Zn3SiGe2N6 (space group C2/m)
functional: HSE06@PBE
calculated smallest direct gap: 2.290 eV

hafnium germanate (space group Cmmm), -2.4% biaxial strain parallel to (010)
functional: HSE06@PBE
calculated smallest direct gap: 3.801 eV

lithium iodide (space group Fm-3m)
functional: HSE06
calculated smallest direct gap: 5.135 eV
expt.: band gap 5.9 eV

arsenic trisulfide, sheet, with the lattice vectors of As2Se3
functional: RPBE+D3
calculated smallest direct gap: 0.851 eV